Calculated properties

We ran HISS on a germanium dangling bond with two Si back-bonds and one Ge back-bond near the SiO2/Si0.75Ge0.25(001) interface, Si0.75Ge0.25 relaxed (0.9 Å into the Si0.75Ge0.25 from interface 1, total charge 0, reaction: Ge• + HCl → Ge-Cl + H) (remark: one path at one site in one model; the released atom ends up bonded, not free; an end point may not be fully relaxed; the path dips below its end; the products have a lower arrangement; not checked against measurements) and found that its formation energy of the final state from the neutral dangling bond and gas-phase HCl is 0.76 eV.